{"formula": "amorphous indium gallium zinc oxide with an atomic ratio of In:Ga:Zn = 1:1:4", "case": "metal with the most spin at interstitial H (charge 0; with a neutral H atom or a hole on O)", "xc": "HSE06 on r2SCAN geometries", "remark": "a learned potential made the glass; the isotropic part lacks core polarization; such forms are almost never the stable ones; most sites ionize in HSE06", "isotropic ⁶⁷Zn hyperfine coupling (mean over 8 sites where that is Zn) [MHz]": -52.0, "isotropic ⁶⁷Zn hyperfine coupling (lowest of 8 sites where that is Zn) [MHz]": -74.0, "isotropic ⁶⁷Zn hyperfine coupling (highest of 8 sites where that is Zn) [MHz]": 9.0, "scatter (1σ) of the isotropic ⁶⁷Zn hyperfine coupling (over 8 sites where that is Zn) [MHz]": 28}
{"formula": "amorphous InGaZnO4 of low density (4.75 g/cm³)", "case": "Zn atom (neighbours O at 1.91, 1.97 and 1.99 Å; nearest metal In at 3.00 Å; 1.96 Å from the defect) at an O vacancy holding one H (charge 0; as H on metal; the missing O was bonded to 1 In, 1 Ga and 1 Zn; nearest metals In at 1.8 Å, Zn at 2.0 Å, Ga at 2.3 Å, In at 3.7 Å and Zn at 4.1 Å)", "xc": "LAK on r2SCAN geometries", "remark": "not checked against measurements; a learned potential made the glass; the isotropic part lacks core polarization; this form is never the stable one in HSE06", "isotropic ⁶⁷Zn hyperfine coupling constant [MHz]": 71.8, "smallest-magnitude principal value of the ⁶⁷Zn hyperfine tensor [MHz]": 64.7, "principal ⁶⁷Zn HFCC (middle in magnitude) [MHz]": 66.9, "largest-magnitude principal value of the ⁶⁷Zn hyperfine tensor [MHz]": 83.8}